Simulation summary

Crystal; Case; Method; Remark; Dissociation energy at 0 K [eV]
gas-phase dissociation SiHMeCl2⁺ → SiHCl2⁺ + CH3; -; ωB97M-V//ωB97X-D3(BJ); not checked against measurements; 1.14
splitting of V(OH)3⁺ in vacuum into neutral V(OH)2 and the OH cation; -; ωB97M-V//ωB97X-D3(BJ); not checked against measurements; 9.16
gas-phase dissociation WF5(SMe)⁺ → WF5⁺ + SMe; -; ωB97M-V//ωB97X-D3(BJ); not checked against measurements; 1.94
the gas-phase dissociation AuI2⁻ → AuI⁻ + I; -; ωB97M-V//ωB97X-D3(BJ); "not checked against measurements; includes a large, rough spin-orbit shift"; 3.87
gas-phase dissociation HfCp2F2⁺ → HfCp2F + F⁺; -; ωB97M-V//ωB97X-D3(BJ); not checked against measurements; 15.32
the gas-phase dissociation AsH(NH2)⁻ → As(NH2) + H⁻; -; ωB97M-V//ωB97X-D3(BJ); "not checked against measurements; a ground state's spin is unsure"; 2.90
gas-phase dissociation HfCl4(OMe2)⁺ → HfCl3(OMe2)⁺ + Cl; -; ωB97M-V//ωB97X-D3(BJ); not checked against measurements; 0.88
elimination of a neutral H atom from the gas-phase CH2(SiCl3)2⁺ cation, with rearrangement of the resulting SiCl3CHSiCl3⁺; parent molecule: bis(trichlorosilyl)methane; ωB97M-V//ωB97X-D3(BJ); not checked against measurements; 2.36